Simulation summary

| Compound | System | Method | Remark | Hole barrier (interface that the polarization points toward) [eV] |
|---|---|---|---|---|
| (001)-oriented polar orthorhombic HfO2 film (space group Pca2_1) between two short-circuited CoAl(110) electrodes | 8 cation planes thick, CsCl-type CoAl strained to fit the film, abrupt single-domain model, polarization counted from cubic fluorite | PBEsol on r2SCAN+rVV10 geometries | the same calculation in HSE06 missed its lab check; the electrode is strained by up to 7.3% | 1.89 |